First-principles data

compound  system  functional  remark  ε(+6/+5) − E_VBM, a-In₃GaZn₂O₈ [eV]  ε(+5/0) − E_VBM, a-In₃GaZn₂O₈ [eV]
substitutional N on an O site with added H near the amorphous HfO₂/amorphous In₃GaZn₂O₈ interface  2.6 Å into the amorphous In3GaZn2O8 from interface 1  TASK  one site in one model; the glass itself may hold the carrier; the passivant doesn't stay bonded at the defect; a nearby site is lower; a lower state of another sort isn't counted; includes a wider rearrangement of the stack; the same calculation in HSE06 missed its lab check  0.17  0.52